First-principles data

| formula | system | theory | remark | result |
|---|---|---|---|---|
| amorphous Si3N4 with 4.3 NH2 and 4.3 NH per nm² | etch step (*N)2SiF2 + HF(g) → (*N)SiF3 + *NH (HF breaking the Si-N back bond; once the site has reacted with 1 HF), at the Si that starts bonded to F at 1.59, F at 1.60, N at 1.72 and N at 1.73 Å, whose 1.72 Å bond breaks, 1.16 nm² cell | transition-state theory on RPBE//r2SCAN+rVV10 | r2SCAN+rVV10 missed its lab check on barriers; its edge-sharing tetrahedra may be unusually reactive; one patch of a glass that a learned potential made; one site of one small amorphous model; the surface is metastable, as it has a lower form | log10 of the reaction rate per free site in s⁻¹ from the gas phase at 1 Torr and 250 °C -6.6; log10 of the reaction rate per free site in s⁻¹ from the gas phase at 1 Torr and 600 °C -2.9; log10 of the rate constant in s⁻¹ for reaction from the adsorbed state at 25 °C -9.5; log10 of the rate constant in s⁻¹ for reaction from the adsorbed state at 250 °C -0.1; log10 of the rate constant in s⁻¹ for reaction from the adsorbed state at 600 °C 5.0 |
| Ge(100)-(2×1), with one H on each dimer atom | etch step (*Ge)2(*GeH)Ge• + C2F6(g) → (*Ge)2(*GeH)GeF + CF3(CF2)(g) (the dangling bond taking F from C2F6), 1.28 nm² cell | transition-state theory on rev-vdW-DF2//r2SCAN+rVV10 | r2SCAN+rVV10 missed its lab check on barriers; semilocal DFT tends to lower or remove radicals' barriers | log10 of the reaction rate per free site in s⁻¹ from the gas phase at 1 Torr and 25 °C -12.8; log10 of the reaction rate per free site in s⁻¹ from the gas phase at 1 Torr and 250 °C -6.2; log10 of the reaction rate per free site in s⁻¹ from the gas phase at 1 Torr and 600 °C -2.4; log10 of the rate constant in s⁻¹ for reaction from the adsorbed state at 25 °C -4.8; log10 of the rate constant in s⁻¹ for reaction from the adsorbed state at 250 °C 3.0 |
| α-cristobalite SiO2(101) surface with 4.9 single silanols/nm² | etch step (*O)SiCl3 + Cl2(g) → *OCl + SiCl4(g) (Cl2 breaking the last Si-O back bond; once the site has reacted with 2 HCl), 1.63 nm² cell | transition-state theory on r2SCAN+rVV10 | this method missed its lab check on barriers; a lower path may exist | log10 of the reaction rate per free site in s⁻¹ from the gas phase at 1 Torr and 25 °C -40.4; log10 of the reaction rate per free site in s⁻¹ from the gas phase at 1 Torr and 250 °C -22.3; log10 of the reaction rate per free site in s⁻¹ from the gas phase at 1 Torr and 600 °C -12.5; log10 of the rate constant in s⁻¹ for reaction from the adsorbed state at 25 °C -35.6; log10 of the rate constant in s⁻¹ for reaction from the adsorbed state at 250 °C -15.6; log10 of the rate constant in s⁻¹ for reaction from the adsorbed state at 600 °C -4.9 |
| (2×1) Si(100) with one chlorine atom chemisorbed on each atom of the surface dimers | etch step (*Si)2(*SiCl)SiCl + HCl(g) → (*Si)2SiCl2 + *SiHCl (HCl breaking the Si-Si dimer bond; doped with As; As in place of a subsurface Si, two bonds from the site), 1.18 nm² cell | transition-state theory on RPBE//r2SCAN+rVV10 | r2SCAN+rVV10 missed its lab check on barriers; a lower path may exist; a state is metallic, and so sensitive to the k-mesh; for very heavy doping, and the dopant's effect is uncertain by about 0.1 eV | log10 of the reaction rate per free site in s⁻¹ from the gas phase at 1 Torr and 25 °C -35.8; log10 of the reaction rate per free site in s⁻¹ from the gas phase at 1 Torr and 250 °C -19.2; log10 of the reaction rate per free site in s⁻¹ from the gas phase at 1 Torr and 600 °C -10.3 |